Computed values

hybrid DFT (HSE06) gives a Ga vacancy near the interface of Al2O3 on GaN(0001) (d = 1.6 Å from interface 2 into GaN, (000-1) N-face of GaN abutting Al2O3, NN: 4 N) (remark: one site in one model; this method missed its lab check) a Franck–Condon (vertical) charge transition level, -1 → -2, above the GaN valence band edge of 2.89 eV, a lattice relaxation energy following the vertical -1 → -2 transition of 0.91 eV, a Franck–Condon (vertical) charge transition level, -2 → -1, above the GaN valence band edge of 1.27 eV, a lattice relaxation energy following the vertical -2 → -1 transition of 0.72 eV and a total mass-weighted displacement, -1/-2 of 1.9 amu^½ Å.